Calculated properties

When an isolated Lu⁰–Hg⁰ atom pair (lowest electronic state found, classical scattering, repulsive part of the potential, vs. center-of-mass energy) is calculated with scalar-relativistic Hartree-Fock (remark: not checked against measurements), the cross section for momentum transfer at an energy of 100 eV is 5.66 Å², the cross section for momentum transfer at an energy of 300 eV is 3.68 Å², the cross section for momentum transfer at an energy of 1000 eV is 2.19 Å² and the cross section for momentum transfer at an energy of 3000 eV is 1.29 Å².
We ran scalar-relativistic r2SCAN on an isolated pair of neutral Tc and Re atoms (lowest electronic state found, classical scattering by the repulsive part of the potential, by centre-of-mass energy) (remark: not checked against measurements) and found that its cross section for momentum transfer at an energy of 100 eV is 4.69 Å², its cross section for momentum transfer at an energy of 300 eV is 3.22 Å², its cross section for momentum transfer at an energy of 1000 eV is 1.94 Å² and its cross section for momentum transfer at an energy of 3000 eV is 1.09 Å².
When an isolated Os⁰–Ir⁰ atom pair (lowest electronic state found, classical scattering, repulsive part of the potential, vs. center-of-mass energy) is calculated with scalar-relativistic MP2 (remark: not checked against measurements; far from CCSD(T), as second order isn't enough), the cross section for momentum transfer at an energy of 100 eV is 5.20 Å² and the cross section for momentum transfer at an energy of 300 eV is 3.62 Å².